First-principles data

Ag<sub>2</sub>HgSiSe<sub>4</sub> (space group I-42m) by r2SCAN+rVV10 → volume per atom 25.4 Å³/atom
orthorhombic OsB<sub>2</sub> (space group Pmmn), n-type carriers by HSE06 with spin–orbit coupling → maximum PF/τ at 300 K 0.037 ×10¹⁰ W/(m K² s), maximum PF/τ at 600 K 0.15 ×10¹⁰ W/(m K² s), maximum PF/τ at 900 K 0.36 ×10¹⁰ W/(m K² s)
marcasite-type RuSb2 (space group Pnnm) by HSE06 with spin–orbit coupling → 300 K thermoelectric power (TEP) without doping 219 μV/K, 600 K thermoelectric power (TEP) without doping 162 μV/K, 900 K thermoelectric power (TEP) without doping 140 μV/K
barium tetragermanate-type BaSi<sub>4</sub>O<sub>9</sub> (space group P321) by DFT-r2SCAN → specific heat c at T = 300 K 0.550 kJ/(kg K)